First-principles data

* fluorite-type cobalt disilicide, at 15 GPa: GFN1-xTB (tight binding) minimum optical phonon frequency ω_min at the Γ point (imaginary modes negative) 380.7 1/cm
* ordered Ba0.5Sr0.5O [P4/mmm, tetragonal], at 6 GPa: GGA-PBE calculated electronic band gap 1.98 eV
* 1T-SnSe2 [P-3m1], -0.75% uniaxial strain along [1-100]: LDA minimum optical phonon frequency ω_min at the Γ point (imaginary modes negative) 128.5 1/cm
* SrSc2HfO6 [Imm2], -0.75% biaxial strain in the (001) plane: MACE-MPA-0+D3(BJ) (machine-learned potential) E(ε) − E(0) 0.959 meV atom⁻¹, average in-plane stress (tensile positive) -1.625 GPa